When an O atom (bonded to 1 In and 3 Zn at 1.91 to 2.30 Å) in amorphous phase of InGaZnO₄ (270 K/ps quench) (pristine structure from quench run 4) is calculated with r²SCAN (remark: such values missed their lab check; a learned potential made the glass), the oxygen-17 quadrupolar coupling C_Q is 3.52 MHz and the quadrupolar asymmetry parameter ηQ is 0.62.
We ran LAK on r2SCAN geometries on an O atom (bonded to 2 In and 1 Ga; 2.95 Å from the defect) at interstitial H (charge -1; as H on metal; nearest metals In at 1.7 Å, Ga at 2.9 Å, In at 3.0 Å, In at 3.4 Å and In at 3.4 Å) in amorphous In-Ga-Zn oxide (In:Ga:Zn = 3:1:2) (remark: such values missed their lab check; a learned potential made the glass; usually not the lowest form at this charge) and found that its oxygen-17 quadrupolar coupling C_Q is 5.01 MHz.
When an O atom (bonded to 1 In, 2 Ga and 1 Zn at 1.83 to 2.39 Å) in amorphous In-Ga-Zn-O (In:Ga:Zn = 4:1:1) (pristine structure from quench run 1) is calculated with r2SCAN with semicore states (remark: such values missed their lab check; a learned potential made the glass), the oxygen-17 quadrupolar coupling C_Q is -3.74 MHz.
We ran LAK on r2SCAN geometries on an O atom (bonded to 4 In at 2.10 to 2.23 Å) (the lower in coupling of 2 such) in am-In₂O₃ (pristine structure from quench run 2) (remark: such values missed their lab check; a learned potential made the glass) and found that its oxygen-17 quadrupolar coupling C_Q is -2.74 MHz.